transition-state theory on HSE06-D3(BJ)//r2SCAN+rVV10 with a ωB97M-V cluster correction gives the etch step (*O)3SiF + HF(g) + HF(g) → (*O)2SiF2 + *OH + HF(g) (HF breaking the Si-O back bond, with a second HF as the proton's relay; once the site has reacted with 1 HF) on bare α-quartz SiO2(0001), closed by siloxane bridges (1.44 nm² cell) (remark: r2SCAN+rVV10 missed its lab check on barriers) a log10 of the rate constant in s⁻¹ for reaction from the adsorbed state at 25 °C of -2.1, a log10 of the rate constant in s⁻¹ for reaction from the adsorbed state at 250 °C of 3.5 and a log10 of the rate constant in s⁻¹ for reaction from the adsorbed state at 600 °C of 6.4.